DFT results

formula  space group  system  theory  remark  vacancy trapping energy of interstitial nitrogen neglecting zero-point energy (positive when trapping is favorable) [eV]  vacancy trapping energy of interstitial nitrogen with zero-point correction (positive when trapping is favorable) [eV]
VSi2  P6222  N trapped at a vacancy of Si, N next to 1 Si and 3 V  r²SCAN  not checked against measurements  1.41  1.44